pristine W(110), Si atom (in ClSi; bonded to Cl, and to 4 W of the surface) of reacted SiCl2 (split into ClSi (on W) and Cl (on W)), adsorbed at a surface density of 0.88 × 10¹⁴ per cm² by r2SCAN on r2SCAN+rVV10 geometries (remark: other products may be lower) -> Bader charge on Si in the ground state 0.44 e, Bader charge on Si in the core-hole state, including the charge of the hole -0.20 e, gain in QTAIM electron population of the adsorbate due to the core hole (exaggerates the charge transfer) 1.43
pristine Cu(100), Si atom (in C6H16NSi; bonded to 2 H and N, and to 4 Cu of the surface) of reacted SiH3(NiPr2) (split into C6H16NSi (on Cu) and H (on Cu)), adsorbed at a surface density of 0.99 × 10¹⁴ per cm² by r2SCAN on r2SCAN+rVV10 geometries (remark: other products may be lower) -> Bader charge on Si in the ground state 1.84 e, Bader charge on Si in the core-hole state, including the charge of the hole 1.03 e, gain in QTAIM electron population of the adsorbate due to the core hole (exaggerates the charge transfer) 1.03
clean Si(100)-p(2×2) surface with asymmetric dimers, surface Si atom (bonded to 3 Si, and to N of the adsorbate; 0.5 Å below the adsorbate-free surface's top heavy atom) beside intact adsorbed EtNH2, adsorbed at a surface density of 0.85 × 10¹⁴ per cm² by r2SCAN on r2SCAN+rVV10 geometries -> Bader charge on Si in the ground state 0.16 e, Bader charge on Si in the core-hole state, including the charge of the hole -0.57 e
4H-SiC, hydrogen-oxygen pair ($\mathrm{H_{i}}$–$\mathrm{O_{C}}$), 4H polytype, charge -1, on the C site with 4 Si at 1.89 Å, atom: Si with 1 H at 1.63 Å, 1 O at 1.70 Å and 3 C at 1.86 to 1.94 Å, 1.6 Å from the defect by r²SCAN -> ground-state Bader charge of Si 2.84 e, change in Si Bader charge relative to the perfect crystal 0.11 e